{"compound": "an adlayer of SiH3 on Cu(111)", "system": "0.9 nm² cell", "method": "optB88-vdW//rev-vdW-DF2", "average formation energy per adsorbate with respect to SiH₄ and H₂ gases, 1.1 adsorbates/nm² [eV]": -0.46, "average formation energy per adsorbate with respect to SiH₄ and H₂ gases, 2.2 adsorbates/nm² [eV]": -0.48, "average formation energy per adsorbate with respect to SiH₄ and H₂ gases, 3.3 adsorbates/nm² [eV]": -0.52, "average formation energy per adsorbate with respect to SiH₄ and H₂ gases, 4.4 adsorbates/nm² [eV]": -0.54, "average formation energy per adsorbate with respect to SiH₄ and H₂ gases, 5.5 adsorbates/nm² [eV]": -0.48, "average formation energy per adsorbate with respect to SiH₄ and H₂ gases, 6.7 adsorbates/nm² [eV]": -0.33}